Calculated properties

Calculations on calcium disulphide (CaS2) (Cmcm) with DFT-r2SCAN yield an E_f of -1.5 eV atom⁻¹.